## chemisorbed O on 1 ML Al/Rh(111) strained by +0.7%
RPA (GPAW) results
E$_{ads}$(O) at 1/4 ML: -4.56 eV

## O on Ir/Ir/Os(0001) (ε = -5%)
r2SCAN (VASP, free layers: 2, k points: 12, layers: 4, spin orbit: False) results
E$_{ads}$(O) at 1/4 ML: -1.71 eV
oxygen adsorption energy for the coverage step from 1/4 to 1/2 ML: -1.02 eV
Δφ(θ = 1/4 ML): 0.20 eV
vertical vibrational frequency of oxygen at a coverage of 1/4 monolayer: 571 1/cm

## chemisorbed O on 1 ML Ir/Ru(0001) strained by -3%
r2SCAN (VASP, free layers: 2, k points: 12, layers: 4, spin orbit: False) results
E$_{ads}$(O) at 1/4 ML: -1.42 eV
oxygen adsorption energy for the coverage step from 1/4 to 1/2 ML: -0.889 eV
Δφ(θ = 1/4 ML): 0.35 eV
vertical vibrational frequency of oxygen at a coverage of 1/4 monolayer: 531 1/cm

## oxygen on Ta(110) at +5% strain
BEEF-vdW (Quantum ESPRESSO, free layers: 2, layers: 4, spin orbit: False) results
E$_{ads}$(O) at 1/4 ML: -5.19 eV
Δφ(θ = 1/4 ML): -0.23 eV

## oxygen on Pt(111) at -2% strain
r2SCAN (our DFT code, four layers) results
E$_{ads}$(O) at 1/4 ML: -1.01 eV
oxygen adsorption energy for the coverage step from 1/4 to 1/2 ML: -0.554 eV
differential E$_{ad}$ of O (θ from 1/2 to 1 ML): 1.07 eV
Δφ(θ = 1/4 ML): 0.066 eV
vertical vibrational frequency of oxygen at a coverage of 1/4 monolayer: 489 1/cm

## oxygen on a monolayer of Ti on Ru(0001) at +4% strain
HSE06 (our DFT code) results
E$_{ads}$(O) at 1/4 ML: -7.03 eV
Δφ(θ = 1/4 ML): 0.26 eV

## O on the Pt(111)-supported Os monolayer with an interlayer of Au (slab strained by +8.3%)
PET-MAD (a learned potential) results
E$_{ads}$(O) at 1/4 ML: -5.82 eV
oxygen adsorption energy for the coverage step from 1/4 to 1/2 ML: -4.18 eV
differential E$_{ad}$ of O (θ from 1/2 to 1 ML): -2.88 eV
vertical vibrational frequency of oxygen at a coverage of 1/4 monolayer: 351 1/cm

## monolayer Pt/Ir(111) surface with adsorbed oxygen
RPA (VASP) results
E$_{ads}$(O) at 1/4 ML: -0.782 eV

## oxygen adlayer on an Ir(111) slab strained by -2.5%
PET-MAD (a learned potential) results
E$_{ads}$(O) at 1/4 ML: -2.67 eV
oxygen adsorption energy for the coverage step from 1/4 to 1/2 ML: -2.24 eV
differential E$_{ad}$ of O (θ from 1/2 to 1 ML): -0.782 eV
vertical vibrational frequency of oxygen at a coverage of 1/4 monolayer: 526 1/cm

## chemisorbed O on 1 ML Zn/Re(0001) strained by +6.5%
PET-MAD (a learned potential) results
E$_{ads}$(O) at 1/4 ML: -3.50 eV
oxygen adsorption energy for the coverage step from 1/4 to 1/2 ML: -3.86 eV
differential E$_{ad}$ of O (θ from 1/2 to 1 ML): -2.15 eV
vertical vibrational frequency of oxygen at a coverage of 1/4 monolayer: 317 1/cm

## O adsorbed on monolayer Pd on Os/Ru(0001)
the mean of r2SCAN and BEEF-vdW results
E$_{ads}$(O) at 1/4 ML: -0.813 eV
oxygen adsorption energy for the coverage step from 1/4 to 1/2 ML: -0.127 eV
differential E$_{ad}$ of O (θ from 1/2 to 1 ML): 1.17 eV
Δφ(θ = 1/4 ML): 1.07 eV
vertical vibrational frequency of oxygen at a coverage of 1/4 monolayer: 456 1/cm
ΔE$_{swap}$ of the top two layers with O adsorbed: 0.035 eV atom⁻¹

## oxygen on Fe(110) at +2% strain
the mean of r2SCAN and BEEF-vdW results
E$_{ads}$(O) at 1/4 ML: -3.45 eV
oxygen adsorption energy for the coverage step from 1/4 to 1/2 ML: -2.37 eV
differential E$_{ad}$ of O (θ from 1/2 to 1 ML): -1.43 eV
Δφ(θ = 1/4 ML): 0.56 eV
vertical vibrational frequency of oxygen at a coverage of 1/4 monolayer: 465 1/cm
ΔE$_{swap}$ of the top two layers with O adsorbed: 0.00 eV atom⁻¹

## oxygen adlayer on a Re(0001) slab strained by -2%
PET-MAD (a learned potential) results
E$_{ads}$(O) at 1/4 ML: -4.69 eV
oxygen adsorption energy for the coverage step from 1/4 to 1/2 ML: -4.59 eV
differential E$_{ad}$ of O (θ from 1/2 to 1 ML): -3.77 eV
vertical vibrational frequency of oxygen at a coverage of 1/4 monolayer: 543 1/cm

## oxygen on a monolayer of Ni on Co(0001)
HSE06 (our DFT code) results
E$_{ads}$(O) at 1/4 ML: -2.18 eV
differential E$_{ad}$ of O (θ from 1/2 to 1 ML): 0.983 eV
Δφ(θ = 1/4 ML): 1.53 eV

## oxygen on Sc(0001) at -4% strain
PET-MAD (a learned potential) results
E$_{ads}$(O) at 1/4 ML: -7.46 eV
oxygen adsorption energy for the coverage step from 1/4 to 1/2 ML: -7.11 eV
differential E$_{ad}$ of O (θ from 1/2 to 1 ML): -7.09 eV
vertical vibrational frequency of oxygen at a coverage of 1/4 monolayer: 420 1/cm

## monolayer Cd/Au(111) surface with adsorbed oxygen
PET-MAD (a learned potential) results
E$_{ads}$(O) at 1/4 ML: -2.16 eV
oxygen adsorption energy for the coverage step from 1/4 to 1/2 ML: -1.96 eV
differential E$_{ad}$ of O (θ from 1/2 to 1 ML): 0.492 eV
vertical vibrational frequency of oxygen at a coverage of 1/4 monolayer: 354 1/cm

## oxygen adlayer on a V(110) slab strained by -3%
BEEF-vdW (VASP, free layers: 2, layers: 4) results
E$_{ads}$(O) at 1/4 ML: -4.76 eV
Δφ(θ = 1/4 ML): -0.10 eV

## monolayer Tc/Ir(111) surface with adsorbed oxygen
BEEF-vdW (Quantum ESPRESSO) results
E$_{ads}$(O) at 1/4 ML: -3.43 eV
oxygen adsorption energy for the coverage step from 1/4 to 1/2 ML: -3.20 eV
differential E$_{ad}$ of O (θ from 1/2 to 1 ML): -2.81 eV
Δφ(θ = 1/4 ML): 0.30 eV
vertical vibrational frequency of oxygen at a coverage of 1/4 monolayer: 487 1/cm

## oxygen adlayer on a Mo(110) slab strained by -4.8%
r2SCAN (VASP) results
E$_{ads}$(O) at 1/4 ML: -4.24 eV
oxygen adsorption energy for the coverage step from 1/4 to 1/2 ML: -3.82 eV
differential E$_{ad}$ of O (θ from 1/2 to 1 ML): -3.30 eV

## chemisorbed O on 1 ML Co/Ir(111) strained by -3%
r2SCAN (VASP, four layers) results
E$_{ads}$(O) at 1/4 ML: -3.17 eV
oxygen adsorption energy for the coverage step from 1/4 to 1/2 ML: -2.48 eV
differential E$_{ad}$ of O (θ from 1/2 to 1 ML): -1.97 eV

## oxygen on a monolayer of Ru on Pd on Ru(0001) at +9% strain
PET-MAD (a learned potential) results
E$_{ads}$(O) at 1/4 ML: -4.97 eV
oxygen adsorption energy for the coverage step from 1/4 to 1/2 ML: -3.88 eV
differential E$_{ad}$ of O (θ from 1/2 to 1 ML): -3.19 eV
vertical vibrational frequency of oxygen at a coverage of 1/4 monolayer: 342 1/cm

## chemisorbed O on 1 ML W/Ru(0001) strained by +1%
the mean of r2SCAN and BEEF-vdW results
E$_{ads}$(O) at 1/4 ML: -4.26 eV
Δφ(θ = 1/4 ML): -0.12 eV
ΔE$_{swap}$ of the top two layers with O adsorbed: 0.41 eV atom⁻¹

## monolayer Rh/Ir(111) surface with adsorbed oxygen
r2SCAN (our DFT code, four layers) results
E$_{ads}$(O) at 1/4 ML: -2.12 eV
oxygen adsorption energy for the coverage step from 1/4 to 1/2 ML: -1.76 eV
differential E$_{ad}$ of O (θ from 1/2 to 1 ML): -1.03 eV
Δφ(θ = 1/4 ML): 0.50 eV
vertical vibrational frequency of oxygen at a coverage of 1/4 monolayer: 470 1/cm

## O adsorbed on monolayer Ir on Cd/W(110)
PET-MAD (a learned potential) results
E$_{ads}$(O) at 1/4 ML: -4.11 eV
oxygen adsorption energy for the coverage step from 1/4 to 1/2 ML: -2.86 eV
differential E$_{ad}$ of O (θ from 1/2 to 1 ML): -1.55 eV
vertical vibrational frequency of oxygen at a coverage of 1/4 monolayer: 450 1/cm